Al(CH₃)₃Cl* + RuCl₃* → Al(CH₃)₂Cl* + Ru(CH₃)Cl₃* on Ru(0001) by harmonic transition-state theory on RPBE//rev-vdW-DF2 (remark: a bond is so stretched that an adsorbate may be little more than its pieces; the barrier may be far too high, as the path may not begin at the reactant's lowest pose; the path may not begin at the reactant's pose; only an estimate, as no saddle converged) => log10 of the forward rate constant in s⁻¹ (200 °C, per site at unit coverages) -0.2, log10 of the forward rate constant in s⁻¹ (300 °C, per site at unit coverages) 2.3, log10 of the forward rate constant in s⁻¹ (400 °C, per site at unit coverages) 4.1
amorphous InGaZnO₄ generated with a cooling rate of 3 K/ps, Ga atom (bonded to 4 O at 1.82 to 1.94 Å), defect-free, melt-quenched sample 1 by LAK on r2SCAN geometries (remark: such values missed their lab check; a learned potential made the glass) => quadrupole coupling C_Q of ⁷¹Ga 19.2 MHz
Be-substituted polar orthorhombic Hf₀.₅Zr₀.₅O₂ with Be on 6.25% of cation sites and 3.12% of the O sites vacant to compensate it, zero pressure, one Hf₁₅Zr₁₅Be₂O₆₂ SQS by r²SCAN (remark: not checked against measurements) => lattice constant a 5.257 Å, lattice constant b 5.048 Å, lattice constant c 5.093 Å
hydrogen at an interstitial site near the junction of monoclinic-phase ZrO₂(001) and amorphous SiO₂, within amorphous SiO₂, 0.9 Å off interface 1, attached to 1 O in charge state q = +1, to 1 Si in charge state q = -1 by HISS (remark: one site in one model; includes a wider rearrangement of the stack; the H stays a proton, with its electrons on the stack's own atoms; its depth differs with its charge; the same calculation in HSE06 missed its lab check) => effective correlation energy U (charge 0) -2.48 eV
In-Ga-Zn oxide (amorphous, 3:1:2 metal atomic ratio), O atom (bonded to 3 In and 1 Zn at 2.05 to 2.28 Å), defect-free, melt-quenched sample 6 by LAK on r2SCAN geometries (remark: such values missed their lab check; a learned potential made the glass) => quadrupole coupling C_Q of ¹⁷O 1.92 MHz
P4mm KNbO₃(001) ferroelectric capacitor with SrO-terminated SrNbO₃(001) top and bottom electrodes in short circuit, 17 cation planes thick, ending in NbO2, cubic perovskite SrNbO3 strained to fit the film, abrupt single-domain model, planes counted from the interface that the polarization points away from by r2SCAN+rVV10 (remark: not checked against measurements) => out-of-plane polar cation-anion offset in cation plane 7 0.13 Å, out-of-plane polar cation-anion offset in cation plane 8 0.07 Å, out-of-plane polar cation-anion offset in cation plane 9 0.07 Å, out-of-plane polar cation-anion offset in cation plane 10 0.02 Å, out-of-plane polar cation-anion offset in cation plane 11 -0.01 Å, out-of-plane polar cation-anion offset in cation plane 12 -0.04 Å
reaction Rh(acac)(CO)2(g) + 27/4 O2(g) → Rh(s) + 7 CO2(g) + 7/2 H2O(g), acac: acetylacetonate by ωB97M(2) with measured sublimation enthalpies (remark: the same calculation in ωB97M-V missed its lab check) => reaction enthalpy at 298 K -29.90 eV
reaction CHCHC* → CHC* + CH* on Si/Ti-terminated C54-TiSi2(131) (axes a < b < c) by RPBE//rev-vdW-DF2 => activation barrier from the adsorbed reactant 1.18 eV
Mo(PF₂)₂(PF₃)(a) → Mo(PF₂)₂(a) + PF₃(a) on the molybdenum (110) surface by rev-vdW-DF2 (remark: the saddle is mainly another motion than the bond's breaking; a reactant or product has no intact minimum; further bonds break past the saddle) => Mo-F distance in the transition state (breaking bond) 2.29 Å, magnitude of the transition state's imaginary frequency (rigid slab) 159 cm-1, net Bader charge on the adsorbate in the transition state -1.35 e, zero-point correction to the forward barrier -0.01 eV
the gas-phase dissociative electron attachment e⁻ + SnMe2(CF3) → SnMe2 + CF3⁻ by PBE0-D3(BJ)//ωB97X-D3(BJ) (remark: not checked against measurements) => thermochemical threshold energy at 0 K 0.17 eV
In-Ga-Zn oxide (amorphous, 2:1:1 metal atomic ratio), O atom (bonded to 3 In and 1 Ga; to 2 In and 1 Ga without the defect; 3.37 Å from the defect) at an O vacancy holding one H (charge -1; as H on metal; the missing O was bonded to 1 In, 1 Ga and 1 Zn; nearest metals In at 2.2 Å, In at 2.6 Å, Ga at 3.3 Å, Zn at 3.6 Å and Ga at 3.8 Å) by r²SCAN (remark: not checked against measurements; a learned potential made the glass; it may ionize in a larger cell; metals trap two of the electrons, and in HSE06 such forms are almost never as stable as charge +1; includes a lasting rearrangement of the glass; without the cell's charged background, about 0.2 eV higher per unit of positive charge; with the core hole its sign may differ) => initial-state O 1s binding-energy shift (relative to its element's mean in the defect-free film) -0.01 eV, initial-state O 1s binding-energy shift (relative to the same atom without the defect) 0.28 eV
gas-phase reaction CH3CH(CH3)NH2 → CH3CHCH2 + NH3 by transition-state theory on PBE0-D3(BJ) with Lindemann falloff (remark: the same calculation in ωB97M-V missed its lab check on main-group rates) => log10 of the rate constant in s⁻¹ (300 °C, in 100 Pa of N2) -11.9
adsorbate-free Cu(111) surface, ordered monolayer of the thiol C11H24S (R-SH → RS* + ½ H2, R = undecyl), areal density 3.64 nm⁻², 1-molecule supercell by optB88-vdW on rev-vdW-DF2 geometries (remark: not checked against measurements; without the metal adatoms that real thiolates bind) => reaction energy per molecule (from the uncoated surface and the gas, negative if favourable) -2.34 eV
isolated neutral Pd–Re atom pair, lowest state identified, atoms colliding head-on, vs. initial relative kinetic energy by scalar-relativistic MP2 (remark: not checked against measurements; lacks spin-orbit coupling, which matters here) => distance of closest approach (at 30 eV) 1.427 Å, distance of closest approach (at 100 eV) 1.184 Å
Si(100)-p(2×2) (clean, buckled dimers), surface Si atom (bonded to 3 Si, and to N of the adsorbate; 0.4 Å below the adsorbate-free surface's top heavy atom) beside the adsorbed product of the step Hf(NEtMe)4 → Hf(NEtMe)3* + NEtMe*, adsorption density 0.85 nm⁻² by PBEsol ΔSCF on r2SCAN+rVV10 geometries (remark: its lab check passed, but had no case like this; the product may have lower forms) => core-level Si 2p3/2 binding energy (from the vacuum level of the adsorbate-free surface, calibrated to one measured line) 104.96 eV, core-level Si 2p3/2 binding-energy shift (relative to the substrate's own line) 0.62 eV
In at the coincidence interface of Cu(111) with Ti-terminated TiN(111), one solute atom per 0.66 nm², matched at 4:3 surface cells, rotated by 30°, TiN strained by -2.4% and -2.4% by RPBE (remark: the same calculation in r2SCAN missed its lab check; an idealized interface, with no sites tried inside the TiN; the conductor would break within itself first) => Rice-Wang change in the work of separation per solute atom (negative if embrittling) (solute on the TiN fracture surface) -0.71 eV
GaAs in F-43m, ordered alloy with Y on 1 of 8 Ga sites, F-43m Ga₇YAs₈ simulation cell, zero net charge by RPBE => mean lattice constant a (of the host's cell) 5.925 Å
bixbyite In₂O₃ in Ia-3, substitutional palladium impurity at the indium site (Pd(In)), Wyckoff 8a site, 6-fold coordinated by O, mean neighbour distance 2.18 Å by DD-RSH-CAM (remark: less sure for a partly filled d or f shell; the host's gap may be too wide) => transition level above valence band (+1/0) 2.72 eV, transition level below conduction band (+1/0) 0.95 eV
bare TiN(100), reaction [C2H5O]* + Mo(NtBu)2(NMe2)2 → NMe2* + [C2H5O]Mo(NtBu)2(NMe2) (Mo(NtBu)2(NMe2)2 = bis(tert-butylimido)bis(dimethylamido)molybdenum) at a full inhibitor layer of ethanol (bound by EtOH → C2H5O* + ½ H2; 6.7 per nm²), 1.78 nm² cell by rev-vdW-DF2//r2SCAN+rVV10 (remark: not checked against measurements; from a constrained structure, not a true saddle) => transition-state energy (relative to the separated reactants) 4.62 eV, activation barrier (from the adsorbed state) 5.17 eV
the gas-phase dissociative electron attachment e⁻ + TiCpBr → TiCp + Br⁻ by CCSD(T)//ωB97X-D3(BJ) (remark: not checked against measurements; a ground state's spin is unsure) => thermochemical threshold energy at 0 K 1.63 eV
cubic SrTiO₃ in Pm-3m, substitutional iron impurity at the strontium site (Fe(Sr)) by DD-RSH-CAM (remark: this method missed its lab check) => highest stable charge 2 e, lowest stable charge -2 e
gaseous TaClBr4⁺, doublet, rearranged, cation of: tetrabromochlorotantalum by ωB97X-D3(BJ) => zero-point energy 0.137 eV, lowest harmonic wavenumber 11 cm-1, highest harmonic wavenumber 439 cm-1
hydrogen-terminated 4H-SiC(0001) surface with one H bonded to each topmost Si, reaction Mo(CO)6 → Mo(CO)5* + CO, 0.98 nm² periodic slab model by r2SCAN+rVV10 (remark: on the hexagonally stacked one of this polytype's two terraces; the saddle may be that of another motion) => Mo-C distance at the transition state (a bond that the reaction breaks) 3.52 Å, lower bound on the transition state's imaginary frequency 54 cm-1, zero-point correction to the transition-state energy (relative to the separated reactants) -0.05 eV
adsorbate-free monoclinic HfO₂(001) surface, ordered monolayer of the carboxylic acid C19H38O2 (R-COOH → RCOO* + H*, R = octadecyl, H* on a surface anion) by r2SCAN+rVV10 on rev-vdW-DF2 geometries (remark: not checked against measurements; a small difference, which magnifies errors; at one density or more, includes a rearrangement of the surface) => reaction energy per added molecule (on going from 2.53 to 3.79 per nm², negative if favourable) -4.0 eV
oxygen at the coincidence-lattice interface between Ru(0001) and the N-terminated (0001) face of WC-type TaN, solute coverage 1 atom per 1.01 nm², 16:13 coincidence cell, 13.9° rotation, TaN strained 2.2% and 2.2% by GGA-PBEsol (remark: not checked against measurements; an idealized interface, with no sites tried inside the TaN) => segregation energy from an interstitial site in bulk Ru (negative if bound) (most stable site) -2.07 eV
a-Si₃N₄ with 4.3 NH₂/nm² and 4.3 NH/nm², reaction N-H* + MoCl5 → N-MoCl4* + HCl at a full inhibitor layer of pivalic acid (bound by tBuCOOH + NH2* → C5H9O2* + NH3; 3.4 per nm²), 1.16 nm² periodic slab model by HSE06-D3(BJ)//r2SCAN+rVV10 (remark: not checked against measurements; from a constrained structure, not a true saddle; its edge-sharing tetrahedra may be unusually reactive; one patch of a glass that a learned potential made; the slab has a lower form) => transition-state energy (relative to the separated reactants) 5.05 eV, shift of the transition-state energy by the inhibitor (inhibited less uninhibited surface, each at its best site) 6.31 eV
PtSbS in P2₁3, structure optimized with r2SCAN by GGA-PBEsol => ballistic conductance per area (across the (001) plane) 0.302 ×10¹⁵ S/m², ballistic conductance per area (across the (110) plane) 0.301 ×10¹⁵ S/m², ballistic conductance per area (across the (111) plane) 0.309 ×10¹⁵ S/m²
Si0.5Ge0.5(100)-(2×1), with one H on each dimer atom, etch step (*Ge)2(*SiH)GeH + CH3(g) → (*Ge)2(*SiH)Ge• + CH4(g) (CH3• taking H), 1.22 nm² cell by HSE06-D3(BJ)//r2SCAN+rVV10 (remark: this method missed its lab check on barriers; no saddle was found; one random arrangement of the alloy; semilocal DFT tends to lower or remove radicals' barriers) => overall barrier (largest rise from any state to a later one, desorption included) 0.18 eV
P21/c Hf₀.₅Zr₀.₅O₂ co-doped with 12.5% Nb on the cation sublattice and 6.25% N on the anion sublattice, zero pressure, one Hf₁₄Zr₁₄Nb₄O₆₀N₄ SQS by r2SCAN+rVV10 => effective coordination number of O 3.4, mean bond length of O 2.126 Å, effective coordination number of N 3.6, mean bond length of N 2.112 Å
LiRh₂Si₂ in P4/mbm, structure optimized with r2SCAN by PBEsol + Boltzmann transport with a constant relaxation time (remark: the same calculation in r2SCAN missed its lab check on Hall coefficients for a constant mean free path; the mean Hall coefficient's sign depends on the scattering that is assumed) => ordinary weak-field Hall coefficient at 295 K (negative if electron-like) (field along a) 0.757 ×10⁻¹⁰ m³/C, ordinary weak-field Hall coefficient at 295 K (negative if electron-like) (field along c) -5.84 ×10⁻¹⁰ m³/C, ordinary weak-field Hall coefficient at 295 K (negative if electron-like) (averaged over directions) -1.44 ×10⁻¹⁰ m³/C
W(110) (clean surface), tetrakis(dimethylamido)hafnium adsorbed on a full inhibitor layer of bis(dimethylamino)dimethylsilane (bound by SiMe2(NMe2)2 → SiC4H12N* + C2H6N*; 1.3 per nm²), less one molecule per cell,, 1.48 nm² periodic slab model by optB88-vdW//r2SCAN+rVV10 (remark: not checked against measurements) => molecular adsorption energy (negative if bound) -2.12 eV
initially bare NiSi(010), in the setting Pnma, whose b is the shortest axis, after adsorbing 7.1 I per nm², reaction 1/2 I2(g) → I(surface), 1.13 nm² cell by RPBE//r2SCAN+rVV10 (remark: not checked against measurements; a rebuilt layer, which a real surface needn't reach; the starting surface has a lower form) => mean reaction energy (from zero up to this coverage) -0.88 eV, mean reaction energy (from 3.5 per nm² up to this coverage) -0.77 eV